First-principles data

With PBEsol, we obtain for monoclinic ScZr<sub>4</sub>NbN<sub>6</sub> (C2/m) a V/N of 11.4 Å³ per atom. With vdW-DF3-opt2, we obtain for rhombohedral Ti<sub>2</sub>Nb<sub>2</sub>C<sub>3</sub>Cl<sub>2</sub> (R-3m) a V/N of 13.3 Å³ per atom. Calculations on cubic NiP<sub>2</sub> with HSE06 yield a calculated E<sub>g</sub> of 0.00 eV. Experimentally, NiP2 (C2/c) has an optical gap of 0.73 eV (298 K). Calculations on orthorhombic CuAs<sub>2</sub> (Pca2<sub>1</sub>) (temperature: 300) with r2SCAN yield a largest principal value of the r2SCAN BTE lattice thermal conductivity tensor at 300 K of 2.26 W m-1 K-1, a r2SCAN-BTE orientationally averaged lattice thermal conductivity at 300 K in the isotopically pure limit of 1.96 W m-1 K-1, a four-phonon (4ph) share of scattering among the phonons responsible for heat transport at 300 K from the Peierls–Boltzmann equation in r2SCAN of 11.8 %, a Λ at κ<sub>cum</sub>/κ<sub>L</sub> = 0.5 (r2SCAN phonon BTE, 300 K) of 40.8 nm, a r2SCAN phonon thermal conductivity in the a direction at 300 K from Boltzmann transport theory of 2.19 W m-1 K-1 and a lattice thermal conductivity along the b axis at 300 K (BTE, r2SCAN) of 2.26 W m-1 K-1.